First-principles data

Task: estimate the r2SCAN result for a neutral O vacancy defect in cubic barium lanthanum aluminum oxide BaLaAl₂O₆ [Fm3̄m, #225] (40-atom simulation cell).
Answer: density of states within about 0.4 eV of the Fermi level 0.498 states/eV per atom

Task: estimate the r²SCAN+rVV10 result for an Ag dopant on an Au site (site 3 of 3) in orthorhombic intermetallic Ca₂Au₄Zn₃Ga [C222, #21] (1 out of 12) (remark: doubtful: the cells may differ in a second way, such as a distortion that only some of them made, so their differences needn't come from the stated change).
Answer: density of states within about 0.4 eV of the Fermi level 0.385 states/eV per atom

Q: What does rev-vdW-DF2 give for a Bi dopant on a Se site (site 1 of 4) in 6R-tantalum diselenide [R3m, #160] (1 out of 16) (remark: doubtful: the cells may differ in a second way, such as a distortion that only some of them made, so their differences needn't come from the stated change)?
A: The density of states within about 0.4 eV of the Fermi level is 0.551 states/eV per atom.

Task: estimate the HSE06 result for neutral antisite Ca on the Bi sublattice in tetragonal calcium platinum bismuth oxide Ca₄PtBiO [I4mm, #107] (35-atom simulation cell).
Answer: density of states within about 0.4 eV of the Fermi level 0.335 states/eV per atom

Task: estimate the r2SCAN result for an Al dopant on a Hg site (4-fold site) in tetragonal intermetallic Cs₅Hg₁₉ [I4/m, #87] (1 out of 19).
Answer: density of states within about 0.4 eV of the Fermi level 0.436 states/eV per atom

Task: estimate the r²SCAN+rVV10 result for hexagonal molybdenum gallium carbide Mo₂Ga₂C [P6₃/mmc, #194].
Answer: density of states within about 0.4 eV of the Fermi level 0.385 states/eV per atom

Q: What does v2-sregTM give for a neutral Ta interstitial in YTaGe [I4/mmm] (30-atom cell)?
A: The density of states within about 0.4 eV of the Fermi level is 0.695 states/eV per atom.

Q: What does r²SCAN+rVV10 give for a neutral Te vacancy (next to 1 V and 2 Zr) in a sheet of ZrVTe4 (36-atom cell)?
A: The density of states within about 0.4 eV of the Fermi level is 0.449 states/eV per atom, the spin polarisation near the Fermi level is 55.44 % and the largest spin moment on one atom is 2.045 μB.

Q: What does PBEsol give for a Cd dopant on a Zn site in tetragonal intermetallic Mg₅Zn₄ [I4/mmm, #139] (1 out of 12)?
A: The density of states within about 0.4 eV of the Fermi level is 0.354 states/eV per atom.

Q: What does PBEsol give for tetragonal intermetallic Ta₂MoPd [P4/mmm, #123]?
A: The density of states within about 0.4 eV of the Fermi level is 0.801 states/eV per atom.

Task: estimate the HSE06 result for a Sr dopant on a Ca site (18-fold site) in hexagonal calcium platinum palladium boride CaPt₃PdB [P6/mmm, #191] (doped with 25% strontium).
Answer: density of states within about 0.4 eV of the Fermi level 0.349 states/eV per atom

Q: What does optB88-vdW give for tetragonal magnesium indium nitride Mg₄In₂N [I4₁/amd, #141]?
A: The density of states within about 0.4 eV of the Fermi level is 0.174 states/eV per atom.